First-principles data

compound & case & functional & remark & isotropic ¹⁷O hyperfine coupling [MHz] & principal ¹⁷O hyperfine value (smallest in size) [MHz] & principal ¹⁷O hyperfine value (middle in size) [MHz] & principal ¹⁷O hyperfine value (largest in size) [MHz] \\
\hline
amorphous InGaZnO4 of low density (5.53 g/cm³) & O atom (neighbours Zn at 2.00 Å (which has 4 O), Zn at 2.06 Å (5 O), Zn at 2.12 Å (4 O), In at 2.17 Å (6 O); 3.56 Å from the defect) at an O vacancy holding one H (charge 0; as H on metal; the missing O was bonded to 1 In, 1 Ga and 2 Zn; nearest metals Ga at 1.9 Å, Zn at 2.0 Å, In at 2.2 Å, Zn at 2.7 Å and Ga at 3.5 Å) & HSE06 on r2SCAN geometries & not checked against measurements; a learned potential made the glass; it may ionize in a larger cell; this form is never the stable one in HSE06 & -99.0 & -89.0 & -90.0 & -119 \\